At the HISS level, Nb2Sn(001) surface in No. 139 (slab thickness = 9.1 Å) (remark: doubtful: it includes the strain energy of another functional's geometry) shows a surface energy of 3.4 J/m².
According to DFT (PBEsol), TaRuRhGa in I-4m2 has a volume of 14 Å³ per atom.
At the DFT (LDA) level, hafnium at the zirconium position (Hf_Zr) (6-fold site) in Sc2Zr3C4 in No. 12 (substituted fraction x = 1/9) shows a density of states within about 0.4 eV of the Fermi level of 0.401 states/eV per atom.
According to OFR2, lead at the arsenic position (Pb_As) in LaPtAs in No. 194 (substituted fraction x = 1/12) has a density of states within about 0.4 eV of the Fermi level of 0.306 states/eV per atom.
At the vdW-DF3-opt2 level, Hf5Ge3N in No. 193 shows a density of states within about 0.4 eV of the Fermi level of 0.402 states/eV per atom.
At the optB88-vdW level, the neutral sulfur vacancy (V_S) (site 2 of 4) in Hf2TaS4Se2 in No. 156 (36 atoms/cell) (remark: doubtful: the average over energy may be far from the value at the Fermi level itself, and can even change the other way) shows a density of states within about 0.4 eV of the Fermi level of 0.223 states/eV per atom.
According to SevenNet-l3i5 (machine-learned potential), chlorine at the fluorine position (Cl_F) in alpha-AlF3 (substituted fraction x = 1/24) has a substitution energy of 3.9 eV.
According to DFT (r2SCAN), Pt4Ni5 in No. 12 has a shortest distance between two atoms of 2.547 Å.
According to hybrid DFT (HSE06), a neutral arsenic interstitial (As_i) in In3PAs2 in No. 164 (24 atoms/cell) (remark: doubtful: a label or description may not fit the structure that was computed) has a density of states within about 0.4 eV of the Fermi level of 0.282 states/eV per atom.
At the DFT (PBEsol) level, MoWCo3Pt4 in Cm shows an energy of formation of -0.2 eV per atom.
At the DFT (r2SCAN) level, platinum at the gold position (Pt_Au) in Mg4La2PdAu in No. 38 (substituted fraction x = 1/4) shows a density of states within about 0.4 eV of the Fermi level of 0.561 states/eV per atom.
At the hybrid DFT (HSE06) level, palladium at the calcium position (Pd_Ca) in cubic CaSiO3 perovskite in No. 221 (with 12.5% palladium) (remark: doubtful: the cells may differ in a second way, such as a distortion that only some of them made, so their differences needn't come from the stated change) shows a calculated widest gap near the Fermi level of 3.868 eV and a calculated gap between filled and empty levels of 1.584 eV.
At the DFT (PBEsol) level, La substituting for Nb in β-Nb2C in P-31m (5.56% La) shows a density of states within about 0.4 eV of the Fermi level of 0.574 states/eV per atom.
According to MS0, the (100) surface of Sc2AlN3 in P21/m (16.0 Å film) has a calculated band gap of 0.0 eV.
At the N12 level, cadmium at the antimony position (Cd_Sb) in a sheet of Cu2Sb2S5 (substituted fraction x = 1/8) (remark: doubtful: the cells may differ in a second way, such as a distortion that only some of them made, so their differences needn't come from the stated change) shows a density of states within about 0.4 eV of the Fermi level of 0.571 states/eV per atom.
At the HISS level, the neutral germanium vacancy (V_Ge) (next to 3 Co, 2 Ge and 6 Pd) in PdCoGe in No. 189 (27 atoms/cell) (remark: not the ground state; doubtful) shows a net spin moment of the cell of 16.61 μB.
According to DFT (LDA), the (110) surface of Zr3ZnO in Cmcm (12.9 Å film) (remark: doubtful: it includes the strain energy of another functional's geometry) has a surface energy of 2.3 J/m².
According to M06-2X, antimony at the bismuth position (Sb_Bi) (3-fold site) in CaBi2TiO6 in No. 146 (substituted fraction x = 1/6) has a calculated widest gap near the Fermi level of 6.972 eV and a calculated gap between filled and empty levels of 6.972 eV.
According to DFT (r2SCAN), the neutral osmium vacancy (V_Os) in filled skutterudite BaOs4Sb12 (supercell size: 34 atoms, reference: pure elements) has a defect formation energy of 1.1 eV.
According to DFT (r2SCAN), Pt substituting for Cu (6-fold site) in LaCu7O12 in Im-3 (1 in 14) has a density of states within about 0.4 eV of the Fermi level of 0.424 states/eV per atom.
According to DFT (PBEsol), HfZr3Ir4Sb4 in No. 111 has a transverse speed of sound in a polycrystal of 2.389 km/s and an elastic Debye temperature of 287.6 K.
According to DFT (PBEsol), the neutral zinc vacancy (V_Zn) in Mg3ZnO4 in No. 215 (supercell size: 32 atoms, reference: pure elements) has a defect formation energy of 6.4 eV.
At the PBEsol+D3(BJ) level, Li3As in No. 71 shows a calculated band gap of 1.2 eV.
According to DFT (PBEsol), Sr2CuGa(11-20) surface in No. 160 (slab thickness = 8.7 Å) has a surface energy of 0.7 J/m².